{"compound": "GePb2", "space_group": "I-4m2", "method": "PBEsol", "DOS near E_F (about ±0.2 eV) [states/eV per atom]": 0.270}